Q: What does DFT-r2SCAN give for Ga1 O4 P1 (No. 215)?
A: The bulk modulus is 234 GPa.